DFT results

SrNi2Si2 (space group Fddd); r²SCAN; unscreened Drude plasma frequency ħω_p 3.66 eV; minimum unscreened ħω_p over polarizations 3.50 eV; lowest plasmon frequency 14.83 eV; −ε_1/ε_2 at 633 nm 0.59; total solar absorptance of an opaque surface 41 %; daylight transmittance of a 10 nm film 50 %
tetragonal MnNi2 (space group I41/amd); r²SCAN; unscreened Drude plasma frequency ħω_p 5.31 eV; minimum unscreened ħω_p over polarizations 4.83 eV; lowest plasmon frequency 12.05 eV; −ε_1/ε_2 at 633 nm 0.07; total solar absorptance of an opaque surface 39 %; daylight transmittance of a 10 nm film 20 %
monoclinic Sr2Mg3Ga2 (space group C2/m); r²SCAN; unscreened Drude plasma frequency ħω_p 4.09 eV; minimum unscreened ħω_p over polarizations 2.99 eV; lowest plasmon frequency 10.77 eV; −ε_1/ε_2 at 633 nm 0.75; total solar absorptance of an opaque surface 35 %; daylight transmittance of a 10 nm film 33 %
Ca3Au (space group P21/m); r²SCAN; unscreened Drude plasma frequency ħω_p 3.12 eV; minimum unscreened ħω_p over polarizations 2.89 eV; lowest plasmon frequency 3.86 eV; spectral width of the transmission window above the plasmon 0.00 eV; −ε_1/ε_2 at 633 nm 1.2; total solar absorptance of an opaque surface 30 %
monoclinic La3Ni2In4 (space group C2/m); r²SCAN; unscreened Drude plasma frequency ħω_p 2.38 eV; minimum unscreened ħω_p over polarizations 1.63 eV; lowest plasmon frequency 12.01 eV; total solar absorptance of an opaque surface 44 %; daylight transmittance of a 10 nm film 21 %; spectral width of the indefinite-permittivity range 0.00 eV
tetragonal Sc4NiZn3 (space group P4/mmm); r²SCAN; unscreened Drude plasma frequency ħω_p 4.59 eV; minimum unscreened ħω_p over polarizations 4.27 eV; lowest plasmon frequency 13.34 eV; total solar absorptance of an opaque surface 47 %; daylight transmittance of a 10 nm film 35 %; spectral width of the indefinite-permittivity range 0.00 eV
monoclinic La2NiGe (space group P21/m); r²SCAN; unscreened Drude plasma frequency ħω_p 2.13 eV; minimum unscreened ħω_p over polarizations 1.82 eV; lowest plasmon frequency 12.10 eV; total solar absorptance of an opaque surface 48 %; daylight transmittance of a 10 nm film 27 %; spectral width of the indefinite-permittivity range 0.00 eV
tetragonal Y2PtCu3Al4 (space group P-4m2); r²SCAN; unscreened Drude plasma frequency ħω_p 5.27 eV; minimum unscreened ħω_p over polarizations 4.27 eV; lowest plasmon frequency 14.32 eV; −ε_1/ε_2 at 633 nm 0.97; total solar absorptance of an opaque surface 34 %; daylight transmittance of a 10 nm film 45 %
tetragonal Rh5PdAl4 (space group P4/mmm); r²SCAN; unscreened Drude plasma frequency ħω_p 4.11 eV; minimum unscreened ħω_p over polarizations 2.29 eV; lowest plasmon frequency 19.31 eV; −ε_1/ε_2 at 633 nm 0.30; total solar absorptance of an opaque surface 40 %; daylight transmittance of a 10 nm film 27 %
rhombohedral Sr3PdPt6B2 (space group R-3m); r²SCAN; unscreened Drude plasma frequency ħω_p 2.97 eV; minimum unscreened ħω_p over polarizations 2.46 eV; lowest plasmon frequency 22.12 eV; −ε_1/ε_2 at 633 nm 0.41; total solar absorptance of an opaque surface 41 %; daylight transmittance of a 10 nm film 32 %
MgRhAl5 (space group P4/mmm); r²SCAN; unscreened Drude plasma frequency ħω_p 5.28 eV; lowest plasmon frequency 16.13 eV; −ε_1/ε_2 at 633 nm 0.37; total solar absorptance of an opaque surface 32 %; daylight transmittance of a 10 nm film 14 %; spectral width of the indefinite-permittivity range 0.00 eV
monoclinic IrIBr6 (space group C2/m); r2SCAN+rVV10; unscreened Drude plasma frequency ħω_p 1.75 eV; minimum unscreened ħω_p over polarizations 1.05 eV; lowest plasmon frequency 1.32 eV; spectral width of the transmission window above the plasmon 0.00 eV; total solar absorptance of an opaque surface 76 %; daylight transmittance of a 10 nm film 71 %